First-principles data

compound & space group & system & functional & result \\
\hline
TaNb9 & P4/mmm & +2% biaxial strain in the (001) plane & MACE-MPA-0 (machine-learned potential) & E(ε) − E(0) 9.355 meV/atom; average in-plane stress (σ$_{xx}$ + σ$_{yy}$)/2 (tensile > 0) 3.888 GPa \\
TaNbB$_3$ & Amm2 & +1.5% [010] uniaxial strain & MACE-MPA-0 (machine-learned potential) & E(ε) − E(0) 2.179 meV/atom; uniaxial stress σ (positive in tension) 4.541 GPa \\
In4GaN5 & I4/m & +1.6% uniaxial strain along [100], other dimensions held & GGA-PBEsol & E(ε) − E(0) 2.648 meV/atom; uniaxial stress σ (positive in tension) 4.567 GPa \\
Mn$_3$Ge & Pm-3m & +3% [001] uniaxial strain & PET-OMat-S (machine-learned potential) & E(ε) − E(0) 3.407 meV/atom; uniaxial stress σ (positive in tension) 3.124 GPa \\